DFT results

Q: What does BEEF-vdW give for S2Se4V2Zr (#12)?
A: The net magnetization is 0.23 μ_B/atom.